When the (001) surface of ScNi2Ge3 (I4/mmm) (11.9 Å film) is calculated with DFT-PBEsol, the surface energy σ is 1.33 J/m². When HfMg2GeO6 (R3) is calculated with DFT-PBEsol (remark: doubtful), the hole effective mass (harmonic mean over directions) is 1.676 m0.